According to mBJ, 2H-Si ([0001]–[1-100] shear strain: +0.75%) (remark: doubtful) has a mean electron mass of 0.30 m_e. In experiments on unstrained Si (phase not stated), the electron mass is 0.19 m_e (smallest effective mass).
At the r2SCAN+D3(BJ)-ATM level, CdO2S12Si4Sr4Zn [P-4, no. 81] (+3% strain applied along the [100] axis) shows a mean electron mass of 0.39 m_e.
At the WC level, AgAl3P2Se2 [P-4m2, no. 115] shows a mean electron mass of 0.39 m_e.
At the r²SCAN level, Fe4Ge3Si3 [C222, no. 21] (remark: doubtful: the gap is so narrow that the bands may be inverted) shows a mean electron mass of 2.54 m_e.
According to LDA, CTe2 [Pbcn, no. 60] (at 0.5 GPa) has a mean electron mass of 0.45 m_e.
According to LDA, AsITe [C2/m, no. 12] has a mean electron mass of 0.23 m_e.
At the GLLB-SC level, S2SeTeZn4 [P3m1, no. 156] (-1% strain applied along the [0001] axis) shows a mean electron mass of 0.17 m_e.
According to rMS-RPBEl, Bi2S2Se [R-3m, no. 166] has a mean electron mass of 0.19 m_e.
According to HSE12, CaLaPTe [R3m, no. 160] has a mean electron mass of 0.36 m_e.
At the WC level, GeO5Sc2 [C2/c, no. 15] (-1% strain applied along the [010] axis) shows a mean electron mass of 1.03 m_e.
According to GGA-PBEsol, Na2PtS2 [Immm] (remark: doubtful) has a mean electron mass of 0.39 m_e.
According to WC, Ba2NbO6Sc [Amm2, no. 38] (-4.5% biaxial strain in (010), no Poisson relaxation) has a mean electron mass of 0.64 m_e.